Calculated properties

| Crystal | Space group | System | Theory | Remark | Electron affinity (EA) [eV] |
|---|---|---|---|---|---|
| CdSb<sub>2</sub>Si | - | slab model of the (110) surface, about 9 Å thick (on the ordered crystal's own axes) | DFT-HSE06 | - | 4.28 |
| LuO<sub>3</sub>Y | R-3 | (0001)-oriented surface, 9.9 Å film | HSEsol | - | 0.85 |
| AsIrTe | P2<sub>1</sub>/c | (001)-oriented surface, 15.5 Å film | LAK | - | 4.47 |
| In2AsBi | I-42d, #122 | (110) facet, 6.9-Å-thick slab | DFT-HSE06 | - | 4.11 |
| CdHgS2 | Pmc21 | (010) surface, 14.3 Å film | WC | - | 5.06 |
| inverse perovskite GeOSr<sub>3</sub> | Pnma | (100)-oriented surface, 10.6 Å film | r²SCAN+D3(BJ)-ATM | - | 1.71 |
| BeHg<sub>4</sub>Te<sub>5</sub> | - | slab model of the (010) surface, about 9 Å thick (on the ordered crystal's own axes), with S for the outermost Te | WC | - | 4.79 |
| Al<sub>2</sub>AsIn<sub>2</sub>P<sub>3</sub> | P3m1 | (11-20)-oriented surface, 10.1 Å film | sX-LDA | - | 3.93 |
| AlGaSe<sub>4</sub>Sr | P4/nbm | (100)-oriented surface, 3.8 Å film | DFT-HSE06 | - | 3.00 |
| K3BP2 | C2/c | (110) surface, 18.5 Å film | DFT-HSE06 | - | 1.21 |
| BaSe<sub>2</sub>Zn | P4<sub>2</sub>/m | (101)-oriented surface, 8.5 Å film | HSE03+SOC | - | 2.96 |
| MoS<sub>3</sub>SeW | P2/m | two-dimensional (2D) nanosheet, 2 layers | LAK | - | 4.29 |
| K2NaNbSe4 | I-42m | (100) surface, 4.0 Å film | TASK | - | 2.92 |
| GeTe | - | Se substituting for Te in a sheet, 25% Se | DFT (LDA) | doubtful | 3.86 |
| Ba<sub>4</sub>BiOSb | I4mm | (100)-oriented surface, 5.2 Å film | DFT-PBEsol | - | 1.55 |
| Na5InO4 | Pmmn | (001) surface, 10.9 Å film | r²SCAN+rVV10 | - | 3.00 |
| Ba2CdP2 | Cmc21 | (100) surface, 4.4 Å film | optPBE-vdW | - | 2.01 |
| Al<sub>3</sub>GaInP<sub>5</sub> | R3m | (11-20)-oriented surface, 5.9 Å film | HSE03 | - | 4.84 |
| Ga2TeSe | C2/m | sheet, 2 layers | rVV10 | - | 4.48 |
| CuAlTe<sub>2</sub> (copper aluminum ditelluride) | Pm | two-dimensional (2D) nanosheet, 3 layers | r²SCAN+D3(BJ)+SOC | - | 3.33 |
| BiLuO<sub>4</sub> | P2/c | (010)-oriented surface, 10.8 Å film | DFT-HSE06 | doubtful: the cells may differ in a second way, such as a distortion that only some of them made, so their differences needn't come from the stated change | 5.67 |
| Sc<sub>2</sub>Te<sub>3</sub> (scandium(III) telluride) | R-3 | (10-10)-oriented surface, 8.1 Å film | HISS | - | 4.39 |
| CsHSe | - | slab model of the (100) surface, about 10 Å thick (on the ordered crystal's own axes) | DFT-HSE06 | - | 1.15 |
| FrRb<sub>2</sub>TaTe<sub>4</sub> | I-42m | (100)-oriented surface, 8.7 Å film | DFT-HSE06 | - | 3.13 |
| WO<sub>2</sub>Cl<sub>2</sub> (tungsten(VI) dichloride dioxide) | Cc | two-dimensional (2D) nanosheet, 3 layers | DFT-HSE06 | - | 5.67 |
| Hg<sub>4</sub>MgSeTe<sub>4</sub> | Imm2 | (100)-oriented surface, 9.1 Å film | DFT-PBEsol | - | 4.27 |
| CuMgP | F-43m | (110)-oriented surface, 10.2 Å film | N12-SX | - | 2.83 |
| Cs2NaTiBr6 | - | (110) film, about 8 Å thick, with I for the outermost Br | DFT-r2SCAN | - | 4.23 |
| FrAt (francium astatide) | Pm-3m | (110)-oriented surface, 13.2 Å film | DFT-r2SCAN | - | 1.89 |
| IrKSe<sub>2</sub> | R-3m | (11-20)-oriented surface, 11.6 Å film | DFT (LDA) | - | 3.56 |
| Ca<sub>2</sub>MgSe<sub>3</sub> | Immm | (100)-oriented surface, 8.1 Å film | HISS | - | 2.81 |
| BrHSZr | - | neutral vacancy on the Zr sublattice (V<sub>Zr</sub>) in a sheet, 48-atom cell | r²SCAN+rVV10 | doubtful | 4.96 |